We ran r²SCAN on the molybdenum telluride MoTe in P6_3/m and found that its magnetic moment is 0.00 Bohr magnetons per atom.
We ran diffusion Monte Carlo on cohesion (with LDA's fixed nodes, against r2SCAN) on CsBrF6 in R-3 and found that its ΔE_coh (DMC − DFT) is -0.20 eV/atom.